Relaxed structures from a DFT study of these cases:
- the reaction GaBr* + F* + HBr(g) → GaBr2* + HF(g) at a top Ga atom (originally bonded to 3 N and 3 F) on GaN(0001), with three F for every four top Ga atoms
- the reaction GaBr* + F* + SiBr4(g) → GaBr2* + SiFBr3(g) at a top Ga atom (originally bonded to 3 N and 3 F) on GaN(0001), with three F for every four top Ga atoms
- a top Ga atom (originally bonded to 3 N and 3 F) carrying 1 Br (the surface has 1 F fewer) on GaN(0001), with three F for every four top Ga atoms
- a top Ga atom (originally bonded to 3 N and 3 F) carrying 2 Br (the surface has 2 F fewer) on GaN(0001), with three F for every four top Ga atoms

They can include metastable forms and reference structures, such as a clean host or a free molecule. Learned potentials proposed many of the starting structures, and made any amorphous part.

A slab (Br2F10Ga64H12N64), relaxed in r2SCAN+rVV10 with the first 76 atoms held:
152
Lattice="12.7081 0 0 -6.3541 11.0056 0 0 0 30" pbc="T T F"
H 1.577 0.924 6
H 4.777 0.924 6
H 7.931 0.924 6
H 11.131 0.924 6
H 0 3.655 6
H 6.354 3.655 6
H -1.6 6.427 6
H 1.6 6.427 6
H 4.754 6.427 6
H 7.954 6.427 6
H -3.177 9.158 6
H 3.177 9.158 6
N 1.592 0.915 7.02
N 4.763 0.915 7.02
N 7.946 0.915 7.02
N 11.117 0.915 7.02
N 0 3.672 7.02
N 3.177 3.668 6.953
N 6.354 3.672 7.02
N 9.531 3.668 6.953
N -1.585 6.418 7.02
N 1.586 6.418 7.02
N 4.769 6.418 7.02
N 7.94 6.418 7.02
N -3.177 9.175 7.02
N 0 9.171 6.953
N 3.177 9.175 7.02
N 6.354 9.171 6.953
Ga 0 1.834 7.64
Ga 6.354 1.834 7.64
Ga 3.177 1.913 7.603
Ga 9.531 1.913 7.603
Ga -1.657 4.546 7.603
Ga 1.657 4.546 7.603
Ga 4.697 4.546 7.603
Ga 8.011 4.546 7.603
Ga -3.177 7.337 7.64
Ga 3.177 7.337 7.64
Ga 0 7.416 7.603
Ga 6.354 7.416 7.603
Ga -4.834 10.049 7.603
Ga -1.52 10.049 7.603
Ga 1.52 10.049 7.603
Ga 4.834 10.049 7.603
N 0 1.834 9.559
N 3.177 1.834 9.559
N 6.354 1.834 9.559
N 9.531 1.834 9.559
N -1.589 4.586 9.559
N 1.589 4.586 9.559
N 4.766 4.586 9.559
N 7.943 4.586 9.559
N -3.177 7.337 9.559
N 0 7.337 9.559
N 3.177 7.337 9.559
N 6.354 7.337 9.559
N -4.766 10.088 9.559
N -1.589 10.088 9.559
N 1.589 10.088 9.559
N 4.766 10.088 9.559
Ga 1.589 0.917 10.197
Ga 4.766 0.917 10.197
Ga 7.943 0.917 10.197
Ga 11.12 0.917 10.197
Ga 0 3.668 10.197
Ga 3.177 3.668 10.197
Ga 6.354 3.668 10.197
Ga 9.531 3.668 10.197
Ga -1.589 6.42 10.197
Ga 1.588 6.42 10.197
Ga 4.765 6.42 10.197
Ga 7.943 6.42 10.197
Ga -3.177 9.171 10.197
Ga 0 9.171 10.197
Ga 3.177 9.171 10.197
Ga 6.354 9.171 10.197
N 7.938 0.935 12.122
N 11.117 0.901 12.13
N -0.001 3.653 12.116
N 9.531 3.682 12.134
N -1.57 6.425 12.146
N 1.59 6.44 12.11
N 4.768 6.409 12.139
N 7.97 6.413 12.149
N -3.195 9.148 12.139
N 0.001 9.192 12.113
N 3.178 9.164 12.124
N 6.345 9.167 12.141
N 1.595 0.917 12.181
N 4.75 0.938 12.165
N 3.18 3.65 12.169
N 6.345 3.672 12.158
Ga 1.581 4.608 12.737
Ga -1.603 10.082 12.735
Ga 1.598 10.101 12.736
Ga -0.02 1.83 12.786
Ga 6.36 1.838 12.796
Ga 9.537 1.846 12.753
Ga -1.573 4.578 12.767
Ga 4.752 4.587 12.831
Ga 7.941 4.579 12.811
Ga -3.151 7.321 12.828
Ga 3.175 7.331 12.781
Ga 6.368 7.325 12.769
Ga 0.021 7.37 12.771
Ga -4.78 10.072 12.807
Ga 4.751 10.073 12.794
Ga 3.167 1.836 12.891
N 1.538 4.663 14.616
N -1.62 10.056 14.64
N -0.077 1.839 14.718
N 9.541 1.856 14.672
N -1.554 4.564 14.71
N 3.176 7.327 14.696
N 6.392 7.311 14.694
N 0.038 7.447 14.702
N 1.616 10.131 14.651
N 6.386 1.824 14.755
N 4.733 4.596 14.809
N 7.938 4.56 14.77
N -3.094 7.289 14.82
N -4.797 10.043 14.757
N 4.715 10.051 14.754
N 3.174 1.82 15.004
Ga 7.999 0.906 15.334
Ga 0.07 3.681 15.331
Ga 9.559 3.67 15.342
Ga -1.424 6.376 15.3
Ga 0.042 9.282 15.316
Ga 4.855 0.82 15.352
Ga 11.077 0.873 15.366
Ga 6.331 3.663 15.397
Ga 7.971 6.399 15.383
Ga 4.751 6.466 15.35
Ga 3.086 9.115 15.402
Ga 6.299 9.142 15.38
Ga -3.174 9.157 15.351
Ga 1.449 0.887 15.461
Ga 3.03 3.801 15.467
Ga 1.579 6.452 15.483
F 1.689 8.319 16.645
F -0.256 10.83 16.645
F 1.295 3.072 16.695
F 2.876 5.399 16.699
F -0.133 5.809 16.671
F 0.268 0.212 16.775
F 6.07 3.405 17.13
F 9.892 3.57 17.077
F 7.93 6.471 17.141
F -3.051 9.549 17.077
Br 9.453 0.356 17.359
Br 5.07 8.041 17.371

A slab (Br2F10Ga64H12N64), relaxed in r2SCAN+rVV10 with the first 76 atoms held:
152
Lattice="12.7081 0 0 -6.3541 11.0056 0 0 0 30" pbc="T T F"
H 1.577 0.924 6
H 4.777 0.924 6
H 7.931 0.924 6
H 11.131 0.924 6
H 0 3.655 6
H 6.354 3.655 6
H -1.6 6.427 6
H 1.6 6.427 6
H 4.754 6.427 6
H 7.954 6.427 6
H -3.177 9.158 6
H 3.177 9.158 6
N 1.592 0.915 7.02
N 4.763 0.915 7.02
N 7.946 0.915 7.02
N 11.117 0.915 7.02
N 0 3.672 7.02
N 3.177 3.668 6.953
N 6.354 3.672 7.02
N 9.531 3.668 6.953
N -1.585 6.418 7.02
N 1.586 6.418 7.02
N 4.769 6.418 7.02
N 7.94 6.418 7.02
N -3.177 9.175 7.02
N 0 9.171 6.953
N 3.177 9.175 7.02
N 6.354 9.171 6.953
Ga 0 1.834 7.64
Ga 6.354 1.834 7.64
Ga 3.177 1.913 7.603
Ga 9.531 1.913 7.603
Ga -1.657 4.546 7.603
Ga 1.657 4.546 7.603
Ga 4.697 4.546 7.603
Ga 8.011 4.546 7.603
Ga -3.177 7.337 7.64
Ga 3.177 7.337 7.64
Ga 0 7.416 7.603
Ga 6.354 7.416 7.603
Ga -4.834 10.049 7.603
Ga -1.52 10.049 7.603
Ga 1.52 10.049 7.603
Ga 4.834 10.049 7.603
N 0 1.834 9.559
N 3.177 1.834 9.559
N 6.354 1.834 9.559
N 9.531 1.834 9.559
N -1.589 4.586 9.559
N 1.589 4.586 9.559
N 4.766 4.586 9.559
N 7.943 4.586 9.559
N -3.177 7.337 9.559
N 0 7.337 9.559
N 3.177 7.337 9.559
N 6.354 7.337 9.559
N -4.766 10.088 9.559
N -1.589 10.088 9.559
N 1.589 10.088 9.559
N 4.766 10.088 9.559
Ga 1.589 0.917 10.197
Ga 4.766 0.917 10.197
Ga 7.943 0.917 10.197
Ga 11.12 0.917 10.197
Ga 0 3.668 10.197
Ga 3.177 3.668 10.197
Ga 6.354 3.668 10.197
Ga 9.531 3.668 10.197
Ga -1.589 6.42 10.197
Ga 1.588 6.42 10.197
Ga 4.765 6.42 10.197
Ga 7.943 6.42 10.197
Ga -3.177 9.171 10.197
Ga 0 9.171 10.197
Ga 3.177 9.171 10.197
Ga 6.354 9.171 10.197
N 7.938 0.937 12.121
N 11.117 0.902 12.13
N -0.002 3.652 12.115
N 9.53 3.683 12.133
N -1.571 6.424 12.145
N 1.59 6.439 12.11
N 4.766 6.41 12.14
N 7.969 6.414 12.15
N -3.192 9.148 12.14
N 0.003 9.191 12.112
N 3.178 9.164 12.124
N 6.345 9.168 12.141
N 1.596 0.917 12.181
N 4.751 0.936 12.166
N 3.181 3.648 12.168
N 6.344 3.673 12.158
Ga 1.581 4.606 12.734
Ga -1.6 10.081 12.739
Ga 1.598 10.103 12.734
Ga -0.02 1.829 12.786
Ga 6.36 1.839 12.795
Ga 9.536 1.846 12.752
Ga -1.574 4.577 12.767
Ga 4.751 4.588 12.832
Ga 7.94 4.58 12.811
Ga -3.151 7.321 12.827
Ga 3.174 7.333 12.783
Ga 6.367 7.326 12.77
Ga 0.021 7.369 12.771
Ga -4.778 10.071 12.807
Ga 4.752 10.073 12.794
Ga 3.169 1.834 12.891
N 1.538 4.658 14.612
N -1.612 10.052 14.645
N 1.618 10.136 14.647
N -0.076 1.837 14.72
N 9.54 1.859 14.671
N -1.554 4.562 14.709
N 3.17 7.33 14.701
N 6.39 7.313 14.695
N 0.039 7.443 14.7
N 6.385 1.827 14.753
N 4.73 4.598 14.811
N 7.936 4.562 14.77
N -3.094 7.288 14.82
N -4.793 10.041 14.756
N 4.716 10.053 14.754
N 3.176 1.817 15.004
Ga 7.997 0.908 15.333
Ga 0.07 3.679 15.331
Ga 9.557 3.672 15.341
Ga -1.424 6.375 15.298
Ga 0.054 9.277 15.326
Ga 4.859 0.818 15.353
Ga 11.075 0.875 15.364
Ga 6.329 3.665 15.397
Ga 7.969 6.4 15.383
Ga 4.748 6.469 15.352
Ga 3.085 9.121 15.404
Ga 6.301 9.145 15.379
Ga -3.17 9.156 15.352
Ga 1.452 0.884 15.461
Ga 3.028 3.797 15.467
Ga 1.576 6.443 15.476
F 1.66 8.354 16.641
F -0.251 10.844 16.646
F 1.301 3.073 16.694
F 2.867 5.404 16.697
F -0.129 5.802 16.668
F 0.277 0.204 16.776
F 6.069 3.406 17.13
F 9.885 3.577 17.077
F 7.923 6.475 17.141
F -3.049 9.545 17.078
Br 9.459 0.362 17.357
Br 5.058 8.042 17.371

A slab (Br2F10Ga64H12N64), relaxed in r2SCAN+rVV10 with the first 76 atoms held:
152
Lattice="12.7081 0 0 -6.3541 11.0056 0 0 0 30" pbc="T T F"
H 1.577 0.924 6
H 4.777 0.924 6
H 7.931 0.924 6
H 11.131 0.924 6
H 0 3.655 6
H 6.354 3.655 6
H -1.6 6.427 6
H 1.6 6.427 6
H 4.754 6.427 6
H 7.954 6.427 6
H -3.177 9.158 6
H 3.177 9.158 6
N 1.592 0.915 7.02
N 4.763 0.915 7.02
N 7.946 0.915 7.02
N 11.117 0.915 7.02
N 0 3.672 7.02
N 3.177 3.668 6.953
N 6.354 3.672 7.02
N 9.531 3.668 6.953
N -1.585 6.418 7.02
N 1.586 6.418 7.02
N 4.769 6.418 7.02
N 7.94 6.418 7.02
N -3.177 9.175 7.02
N 0 9.171 6.953
N 3.177 9.175 7.02
N 6.354 9.171 6.953
Ga 0 1.834 7.64
Ga 6.354 1.834 7.64
Ga 3.177 1.913 7.603
Ga 9.531 1.913 7.603
Ga -1.657 4.546 7.603
Ga 1.657 4.546 7.603
Ga 4.697 4.546 7.603
Ga 8.011 4.546 7.603
Ga -3.177 7.337 7.64
Ga 3.177 7.337 7.64
Ga 0 7.416 7.603
Ga 6.354 7.416 7.603
Ga -4.834 10.049 7.603
Ga -1.52 10.049 7.603
Ga 1.52 10.049 7.603
Ga 4.834 10.049 7.603
N 0 1.834 9.559
N 3.177 1.834 9.559
N 6.354 1.834 9.559
N 9.531 1.834 9.559
N -1.589 4.586 9.559
N 1.589 4.586 9.559
N 4.766 4.586 9.559
N 7.943 4.586 9.559
N -3.177 7.337 9.559
N 0 7.337 9.559
N 3.177 7.337 9.559
N 6.354 7.337 9.559
N -4.766 10.088 9.559
N -1.589 10.088 9.559
N 1.589 10.088 9.559
N 4.766 10.088 9.559
Ga 1.589 0.917 10.197
Ga 4.766 0.917 10.197
Ga 7.943 0.917 10.197
Ga 11.12 0.917 10.197
Ga 0 3.668 10.197
Ga 3.177 3.668 10.197
Ga 6.354 3.668 10.197
Ga 9.531 3.668 10.197
Ga -1.589 6.42 10.197
Ga 1.588 6.42 10.197
Ga 4.765 6.42 10.197
Ga 7.943 6.42 10.197
Ga -3.177 9.171 10.197
Ga 0 9.171 10.197
Ga 3.177 9.171 10.197
Ga 6.354 9.171 10.197
N 7.938 0.94 12.117
N 11.116 0.903 12.13
N -0.003 3.65 12.114
N 9.529 3.685 12.133
N -1.572 6.423 12.145
N 1.591 6.437 12.11
N 4.761 6.413 12.144
N 7.967 6.416 12.15
N -3.188 9.149 12.143
N 0.005 9.189 12.111
N 3.178 9.164 12.125
N 6.347 9.169 12.142
N 1.596 0.916 12.182
N 4.753 0.931 12.167
N 3.183 3.645 12.166
N 6.343 3.676 12.156
Ga 1.582 4.599 12.725
Ga -1.593 10.077 12.75
Ga 1.597 10.107 12.73
Ga -0.019 1.827 12.787
Ga 6.359 1.841 12.792
Ga 9.536 1.848 12.752
Ga -1.574 4.577 12.765
Ga 4.749 4.589 12.832
Ga 7.938 4.582 12.81
Ga -3.152 7.322 12.827
Ga 3.169 7.336 12.789
Ga 6.365 7.327 12.772
Ga 0.021 7.368 12.768
Ga -4.775 10.07 12.809
Ga 4.752 10.074 12.793
Ga 3.172 1.83 12.891
N 1.542 4.64 14.602
N 1.619 10.149 14.636
N -0.074 1.833 14.721
N 6.385 1.836 14.746
N 9.54 1.863 14.67
N -1.554 4.56 14.708
N 3.154 7.338 14.717
N 6.382 7.313 14.698
N 0.04 7.435 14.696
N -1.594 10.042 14.659
N 4.725 4.602 14.811
N 7.934 4.566 14.768
N -3.096 7.286 14.819
N -4.788 10.038 14.76
N 4.718 10.055 14.753
N 3.181 1.809 15.001
Ga 7.992 0.916 15.329
Ga 0.07 3.675 15.328
Ga 9.554 3.674 15.34
Ga -1.426 6.373 15.291
Ga 4.869 0.815 15.357
Ga 11.073 0.876 15.366
Ga 6.326 3.67 15.395
Ga 7.965 6.402 15.384
Ga 4.737 6.472 15.359
Ga 3.08 9.137 15.402
Ga 6.302 9.146 15.379
Ga -3.161 9.154 15.356
Ga 0.081 9.267 15.352
Ga 1.456 0.882 15.461
Ga 3.03 3.785 15.465
Ga 1.566 6.416 15.452
F 1.582 8.452 16.642
F 1.319 3.067 16.687
F 2.858 5.406 16.69
F -0.109 5.783 16.655
F -0.242 10.891 16.65
F 0.281 0.206 16.779
F 6.057 3.412 17.127
F 9.871 3.593 17.079
F 7.909 6.479 17.141
F -3.036 9.522 17.086
Br 9.471 0.371 17.355
Br 5.039 8.047 17.373

A slab (Br2F10Ga64H12N64), relaxed in r2SCAN+rVV10 with the first 76 atoms held:
152
Lattice="12.7081 0 0 -6.3541 11.0056 0 0 0 30" pbc="T T F"
H 1.577 0.924 6
H 4.777 0.924 6
H 7.931 0.924 6
H 11.131 0.924 6
H 0 3.655 6
H 6.354 3.655 6
H -1.6 6.427 6
H 1.6 6.427 6
H 4.754 6.427 6
H 7.954 6.427 6
H -3.177 9.158 6
H 3.177 9.158 6
N 1.592 0.915 7.02
N 4.763 0.915 7.02
N 7.946 0.915 7.02
N 11.117 0.915 7.02
N 0 3.672 7.02
N 3.177 3.668 6.953
N 6.354 3.672 7.02
N 9.531 3.668 6.953
N -1.585 6.418 7.02
N 1.586 6.418 7.02
N 4.769 6.418 7.02
N 7.94 6.418 7.02
N -3.177 9.175 7.02
N 0 9.171 6.953
N 3.177 9.175 7.02
N 6.354 9.171 6.953
Ga 0 1.834 7.64
Ga 6.354 1.834 7.64
Ga 3.177 1.913 7.603
Ga 9.531 1.913 7.603
Ga -1.657 4.546 7.603
Ga 1.657 4.546 7.603
Ga 4.697 4.546 7.603
Ga 8.011 4.546 7.603
Ga -3.177 7.337 7.64
Ga 3.177 7.337 7.64
Ga 0 7.416 7.603
Ga 6.354 7.416 7.603
Ga -4.834 10.049 7.603
Ga -1.52 10.049 7.603
Ga 1.52 10.049 7.603
Ga 4.834 10.049 7.603
N 0 1.834 9.559
N 3.177 1.834 9.559
N 6.354 1.834 9.559
N 9.531 1.834 9.559
N -1.589 4.586 9.559
N 1.589 4.586 9.559
N 4.766 4.586 9.559
N 7.943 4.586 9.559
N -3.177 7.337 9.559
N 0 7.337 9.559
N 3.177 7.337 9.559
N 6.354 7.337 9.559
N -4.766 10.088 9.559
N -1.589 10.088 9.559
N 1.589 10.088 9.559
N 4.766 10.088 9.559
Ga 1.589 0.917 10.197
Ga 4.766 0.917 10.197
Ga 7.943 0.917 10.197
Ga 11.12 0.917 10.197
Ga 0 3.668 10.197
Ga 3.177 3.668 10.197
Ga 6.354 3.668 10.197
Ga 9.531 3.668 10.197
Ga -1.589 6.42 10.197
Ga 1.588 6.42 10.197
Ga 4.765 6.42 10.197
Ga 7.943 6.42 10.197
Ga -3.177 9.171 10.197
Ga 0 9.171 10.197
Ga 3.177 9.171 10.197
Ga 6.354 9.171 10.197
N 7.938 0.938 12.12
N 11.116 0.902 12.13
N -0.002 3.652 12.115
N 9.53 3.683 12.133
N -1.571 6.424 12.145
N 1.591 6.439 12.11
N 4.765 6.411 12.141
N 7.969 6.414 12.15
N -3.191 9.148 12.141
N 0.003 9.191 12.112
N 3.178 9.164 12.124
N 6.346 9.168 12.141
N 1.596 0.916 12.181
N 4.751 0.935 12.166
N 3.181 3.647 12.168
N 6.344 3.674 12.158
Ga 1.581 4.604 12.732
Ga -1.598 10.08 12.742
Ga 1.598 10.104 12.733
Ga -0.02 1.828 12.786
Ga 6.359 1.839 12.794
Ga 9.536 1.847 12.752
Ga -1.574 4.578 12.767
Ga 4.751 4.588 12.832
Ga 7.939 4.58 12.811
Ga -3.151 7.321 12.828
Ga 3.173 7.333 12.784
Ga 6.367 7.326 12.77
Ga 0.021 7.369 12.77
Ga -4.777 10.071 12.807
Ga 4.752 10.074 12.793
Ga 3.169 1.833 12.891
N 1.538 4.654 14.61
N -1.607 10.049 14.649
N 1.618 10.139 14.643
N -0.076 1.835 14.72
N 9.54 1.859 14.671
N -1.554 4.562 14.709
N 3.167 7.332 14.705
N 6.388 7.312 14.696
N 0.039 7.441 14.698
N 6.385 1.83 14.751
N 4.729 4.6 14.812
N 7.936 4.563 14.769
N -3.094 7.288 14.821
N -4.792 10.04 14.757
N 4.717 10.053 14.753
N 3.176 1.815 15.004
Ga 7.995 0.91 15.332
Ga 0.069 3.677 15.329
Ga 9.557 3.672 15.341
Ga -1.424 6.374 15.298
Ga 0.062 9.274 15.332
Ga 4.862 0.817 15.354
Ga 11.074 0.875 15.366
Ga 6.328 3.666 15.397
Ga 7.969 6.4 15.383
Ga 4.746 6.47 15.354
Ga 3.084 9.125 15.401
Ga 6.301 9.144 15.379
Ga -3.168 9.156 15.353
Ga 1.453 0.883 15.461
Ga 3.028 3.795 15.467
Ga 1.573 6.438 15.469
F 1.64 8.379 16.638
F -0.245 10.856 16.647
F 1.303 3.073 16.692
F 2.862 5.406 16.696
F -0.129 5.804 16.667
F 0.277 0.206 16.778
F 6.067 3.405 17.129
F 9.887 3.579 17.077
F 7.919 6.471 17.141
F -3.049 9.545 17.08
Br 9.463 0.363 17.357
Br 5.055 8.042 17.372
